DFT results

crystal & space group & system & method & result \\
\hline
PtCo$_{2}$(1 1 0) slab & I4/mmm & 9.3 Å thick film & DFT-PBEsol & magnetic moment 1.3 μB per atom \\
Fe$_{5}$Si & P$\bar{3}$m1 & - & DFT-PBEsol & formation energy -0.3 eV per atom \\